DFT results

Calculations on Mg hopping between interstitial positions in sinoite (Si2N2O) (path: the lowest for long-range travel along one line, charge +2) with DFT-PBEsol (remark: not checked against measurements) yield a migration barrier Em of 0.62 eV, a migration volume (positive if pressure raises the barrier) of 10.6 Å^3, a slope of migration energy vs. tensile biaxial strain in the (001) plane of -120 meV/% and a strain derivative of the migration barrier for uniaxial stress along [100] (tensile strain positive) of 25 meV/%.

Calculations on diffusion of the interstitial O along the Σ5 (310)[001] symmetric tilt grain boundary in CsCl-type IrAl with DFT-r2SCAN (remark: not checked against measurements) yield a migration barrier Em, [001] direction of 0.93 eV, a migration barrier Em, [1-30] direction of 3.69 eV, a lowest-direction migration energy relative to bulk of 0.67 eV and a migration barrier in the easiest direction minus the bulk's, plus the segregation energy of -2.55 eV.

Calculations on the Li adatom on Li-terminated L12 Al3Li(100) (top atoms shifted to the lowest form found in the cut's own cell) with DFT-r2SCAN (remark: this method missed its lab check on pure metals' adatoms; this form of the face wouldn't be stable in equilibrium) yield a diffusion barrier Em of 0.16 eV and an Arrhenius activation energy for diffusion (formation + migration), stoichiometric material at 300 °C of 0.35 eV.

With PBEsol on r2SCAN geometries, we obtain for vacancy-mediated Ag diffusion on the N sublattice in TiAlN2 (I41/amd) (an ordered alloy) (remark: not checked against measurements; activation energies built on it missed their lab check) a migration barrier within the (001) plane of 3.35 eV, an upper bound on the migration barrier for three-dimensional diffusion of 3.75 eV and a peak energy of the highest impurity–vacancy exchange step, measured from the most strongly bound impurity–vacancy pair of 1.59 eV.